Simulation summary

HfZr4C5 [I4/mmm] / GGA-PBEsol / C$_{33}$: 506.3 GPa / C$_{44}$: 158.9 GPa / VRH Poisson's ratio: 0.207 / speed of sound (longitudinal, polycrystalline): 7.707 km/s / v$_t$ (polycrystal): 4.683 km/s / Debye temperature from elastic constants: 661.6 K
Sc$_3$AgIn$_2$ [P$\bar{3}$m1, no. 164] / GGA-PBEsol / C$_{33}$: 159.7 GPa / C$_{44}$: 26.63 GPa / VRH Poisson's ratio: 0.341 / speed of sound (longitudinal, polycrystalline): 4.366 km/s / v$_t$ (polycrystal): 2.143 km/s / Debye temperature from elastic constants: 259.7 K
Z-phase TaCrN [P4/nmm, no. 129] / GGA-PBEsol / C$_{33}$: 556.5 GPa / C$_{44}$: 136.5 GPa / VRH Poisson's ratio: 0.259 / speed of sound (longitudinal, polycrystalline): 6.758 km/s / v$_t$ (polycrystal): 3.852 km/s / Debye temperature from elastic constants: 575.2 K
Y$_2$ZrP$_3$ [I4/mmm, no. 139] / GGA-PBEsol / C$_{33}$: 272.4 GPa / C$_{44}$: 51.67 GPa / VRH Poisson's ratio: 0.229 / speed of sound (longitudinal, polycrystalline): 6.451 km/s / v$_t$ (polycrystal): 3.826 km/s / Debye temperature from elastic constants: 461.6 K
YHf4Ru5 [P4/mmm] / GGA-PBEsol / C$_{33}$: 351.6 GPa / C$_{44}$: 73.56 GPa / VRH Poisson's ratio: 0.289 / speed of sound (longitudinal, polycrystalline): 4.946 km/s / v$_t$ (polycrystal): 2.696 km/s / Debye temperature from elastic constants: 348.1 K
MgTl$_2$SiSe$_4$ [I$\bar{4}$2m, no. 121] / GGA-PBEsol / C$_{33}$: 80.13 GPa / C$_{44}$: 10.83 GPa / highest zone-center phonon frequency of the computed cell: 403.7 cm⁻¹ / VRH Poisson's ratio: 0.317 / speed of sound (longitudinal, polycrystalline): 2.785 km/s / v$_t$ (polycrystal): 1.442 km/s
Ta$_4$NbTe$_4$ [I4/m, no. 87] / r²SCAN (remark: doubtful: it relaxed to a cell whose proportions differ from the given one's by over 8%) / C$_{33}$: 127.8 GPa / C$_{44}$: 34.57 GPa / highest zone-center phonon frequency of the computed cell: 264.3 cm⁻¹ / ΔE$_{mix}$ vs. I4/m Nb$_5$Te$_4$ and I4/m Ta$_5$Te$_4$: 14.51 meV/atom / VRH Poisson's ratio: 0.277 / speed of sound (longitudinal, polycrystalline): 3.151 km/s
BaTiPt [P4/nmm, no. 129] / GGA-PBEsol / C$_{33}$: 53.33 GPa / C$_{44}$: 17.75 GPa / VRH Poisson's ratio: 0.323 / speed of sound (longitudinal, polycrystalline): 3.062 km/s / v$_t$ (polycrystal): 1.566 km/s / Debye temperature from elastic constants: 178.4 K
Nb5Cu [P4/mmm] / GGA-PBEsol / C$_{33}$: 264.9 GPa / C$_{44}$: 30.61 GPa / VRH Poisson's ratio: 0.393 / speed of sound (longitudinal, polycrystalline): 5.182 km/s / v$_t$ (polycrystal): 2.177 km/s / Debye temperature from elastic constants: 287.7 K
Sr$_2$RhPtN [P4/mmm, no. 123] / HSE06 / C$_{33}$: 356.3 GPa / C$_{44}$: 22.14 GPa / VRH Poisson's ratio: 0.280
Ta$_5$W$_4$Cu [P4/mmm, no. 123] / GGA-PBEsol / C$_{33}$: 344.3 GPa / C$_{44}$: 69.27 GPa / VRH Poisson's ratio: 0.364 / speed of sound (longitudinal, polycrystalline): 4.415 km/s / v$_t$ (polycrystal): 2.038 km/s / Debye temperature from elastic constants: 270.3 K
HfNi$_3$Ge$_2$ [P6$_3$/mmc, no. 194] / GGA-PBEsol / C$_{33}$: 266.9 GPa / C$_{44}$: 65.58 GPa / VRH Poisson's ratio: 0.330 / speed of sound (longitudinal, polycrystalline): 5.155 km/s / v$_t$ (polycrystal): 2.596 km/s / Debye temperature from elastic constants: 367.0 K
Sc$_2$ZrO [P6$_3$/mmc, no. 194] / GGA-PBEsol / C$_{33}$: 208.8 GPa / C$_{44}$: 42.28 GPa / VRH Poisson's ratio: 0.267 / speed of sound (longitudinal, polycrystalline): 6.179 km/s / v$_t$ (polycrystal): 3.486 km/s / Debye temperature from elastic constants: 450.8 K
LaNi4In6 [I-42m] / GGA-PBEsol / C$_{33}$: 181.4 GPa / C$_{44}$: 54.43 GPa / VRH Poisson's ratio: 0.263 / speed of sound (longitudinal, polycrystalline): 4.517 km/s / v$_t$ (polycrystal): 2.562 km/s / Debye temperature from elastic constants: 317.1 K
Rb$_2$NiH$_4$ [I4/mmm, no. 139] / GGA-PBEsol / C$_{33}$: 31.91 GPa / C$_{44}$: 6.98 GPa / VRH Poisson's ratio: 0.297 / speed of sound (longitudinal, polycrystalline): 2.925 km/s / v$_t$ (polycrystal): 1.573 km/s / Debye temperature from elastic constants: 195.1 K
Mg$_2$Rh$_5$AlB$_2$ [P4/mbm, no. 127] / GGA-PBEsol / C$_{33}$: 406.7 GPa / C$_{44}$: 95.93 GPa / VRH Poisson's ratio: 0.277